First-principles data

## Cr2SiO5 (P-1), temperature: 600
r²SCAN results
remark: without scattering by spins
r2SCAN-BTE phonon thermal conductivity at 600 K, maximised over all directions: 15.74 W/(m·K)
average LTC at 600 K excluding isotope scattering, from r2SCAN Boltzmann transport calculations: 14.00 W/(m·K)
a-axis lattice thermal conductivity at 600 K (r2SCAN, phonon BTE): 14.82 W/(m·K)
lattice thermal cond. κ$_{latt}$ ∥ b (T = 600 K, r2SCAN, Boltzmann eq.): 13.07 W/(m·K)
lattice thermal conductivity κ$_L$ in the c direction at 600 K from the phonon BTE with the r2SCAN functional: 14.01 W/(m·K)

## orthorhombic LaGaO3 (Pnma)
r²SCAN results
r2SCAN-BTE phonon thermal conductivity at 600 K, maximised over all directions: 2.90 W/(m·K)

## γ-Ca$_2$SiO$_4$, temperature: 600
r²SCAN results
r2SCAN-BTE phonon thermal conductivity at 600 K, maximised over all directions: 4.60 W/(m·K)
average LTC at 600 K excluding isotope scattering, from r2SCAN Boltzmann transport calculations: 3.89 W/(m·K)
fractional four-phonon contribution to the inverse lifetime of heat-carrying phonons at 600 K from Boltzmann transport theory at the r2SCAN level: 10.0 %
Λ at κ$_{cum}$/κ$_L$ = 0.5 (r2SCAN phonon BTE, 600 K): 13.1 nm
a-axis lattice thermal conductivity at 600 K (r2SCAN, phonon BTE): 4.60 W/(m·K)
lattice thermal cond. κ$_{latt}$ ∥ b (T = 600 K, r2SCAN, Boltzmann eq.): 2.83 W/(m·K)